{"formula": "AlP (110) [F-43m] deposited on CuAlS2 (110) [I-42d], coincidence cell 3", "xc": "r2SCAN+rVV10", "remark": "this method missed its lab check", "ΔEv (AlP relative to CuAlS2) [eV]": -0.15, "ΔEc (AlP relative to CuAlS2) [eV]": -0.52}
{"formula": "ZnS (10-10) [P63mc] deposited on Ag2ZnSiS4 (010) [Pc]", "xc": "r2SCAN+rVV10 with HSE06 band edges", "ΔEv (ZnS relative to Ag2ZnSiS4) [eV]": -0.10, "ΔEc (ZnS relative to Ag2ZnSiS4) [eV]": 0.36}